Calculated properties

At the transition-state theory on optB88-vdW//r2SCAN+rVV10 (no better than guessing on published processes) level, the initial uptake of (1-ethyl-1,4-cyclohexadiene)(ethylbenzene)ruthenium after the inhibitor bis(dimethylamino)dimethylsilane (100 Pa; a layer with a one-molecule gap in each cell wherever it stays) on clean (100) face of TiN versus amorphous Si$_{3}$N$_{4}$ carrying 4.3 NH$_{2}$ and 4.3 NH groups per square nanometer (precursor pressure at the surface 10 Pa) (remark: r2SCAN+rVV10 missed its lab check on sticking probabilities; first steps on ideal surfaces, not a film's selectivity; one patch of a glass that a learned potential made; the limits are for a further step that takes 1 s or no time; the slab has a lower form; this approach missed its lab check on selectivity; uptake on Si3N4 is rough; uptake on TiN(100) is rough) shows a lower limit of log10(uptake rate on TiN(100) / uptake rate on Si$_{3}$N$_{4}$) at 150 °C of 11.6, a lower limit of log10(uptake rate on TiN(100) / uptake rate on Si$_{3}$N$_{4}$) at 250 °C of 10.6, a lower limit of log10(uptake rate on TiN(100) / uptake rate on Si$_{3}$N$_{4}$) at 350 °C of 4.4, a log10 of the TiN(100)/Si$_{3}$N$_{4}$ uptake rate ratio, upper limit, at 150 °C of 18.2, a log10 of the TiN(100)/Si$_{3}$N$_{4}$ uptake rate ratio, upper limit, at 250 °C of 14.4 and a log10 of the TiN(100)/Si$_{3}$N$_{4}$ uptake rate ratio, upper limit, at 350 °C of 6.5.